According to r2SCAN+SOC, Ba2ZrSnO6 [Fm-3m] has an effective mass of electrons of 0.46 m_e.
At the revTPSS level, Ge3SiO8 [P2/m] (-1% biaxial strain in the (100) plane) shows an effective mass of electrons of 0.27 m_e.
At the SCAN level, B5P2As2Sb [Imm2] shows an effective mass of electrons of 0.34 m_e.
At the PBEsol level, ScInSiGeO7 [P1] shows an effective mass of electrons of 0.43 m_e.